Pb3(XeF2)11(PF6)6 in C2/m; r²SCAN+rVV10 shifted to the HSE06 gap; threshold energy for direct absorption of 1 per micrometer: 4.48 eV; calculated energy difference ΔE (absorption onset minus band gap): 0.06 eV; threshold energy for direct absorption of 10 per micrometer: 4.61 eV; direct absorption coefficient at 589 nm: 0.00 per μm; photovoltaic efficiency limit of a 0.5 μm film from direct optical transitions: 0.0 %
Ba2CaO2Cl2 in I4/mmm, no. 139; r²SCAN shifted to the HSE06 gap; threshold energy for direct absorption of 1 per micrometer: 5.89 eV; calculated energy difference ΔE (absorption onset minus band gap): 1.25 eV; threshold energy for direct absorption of 10 per micrometer: 6.19 eV; direct absorption coefficient at 589 nm: 0.00 per μm; photovoltaic efficiency limit of a 0.5 μm film from direct optical transitions: 0.0 %
FrAgMgS2 in Cmme, no. 67; r²SCAN+rVV10 shifted to the HSE06 gap; threshold energy for direct absorption of 1 per micrometer: 3.40 eV; calculated energy difference ΔE (absorption onset minus band gap): 0.15 eV; threshold energy for direct absorption of 10 per micrometer: 4.20 eV; direct absorption coefficient at 589 nm: 0.00 per μm; photovoltaic efficiency limit of a 0.5 μm film from direct optical transitions: 1.8 %
PbCuP2O7 in P2_1/c, no. 14; r²SCAN shifted to the HSE06 gap; threshold energy for direct absorption of 1 per micrometer: 3.99 eV; calculated energy difference ΔE (absorption onset minus band gap): 0.05 eV; threshold energy for direct absorption of 10 per micrometer: 4.66 eV; direct absorption coefficient at 589 nm: 0.00 per μm; photovoltaic efficiency limit of a 0.5 μm film from direct optical transitions: 0.0 %